First-principles data

SrMgS2 (R-3m), +2% uniaxial strain along [11-20], other dimensions held / PBE / lowest optical phonon at the zone centre (negative if imaginary): 118.3 cm⁻¹